crystal & space group & case & theory & CBM effective mass [m_0] \\
\hline
monoclinic C$_{18}$H$_{14}$N$_{2}$S$_{4}$ & P2$_{1}$/c & - & mTASK & 3.32 \\
Mg3TeSe2 & Immm & -2% biaxial strain in the (010) plane & r²SCAN & 0.28 \\
orthorhombic Bi$_{2}$O$_{2}$S & Pnnm & - & N12 & 0.20 \\
monoclinic Zn$_{2}$TaN$_{3}$ & C2/m & - & PBEsol & 0.66 \\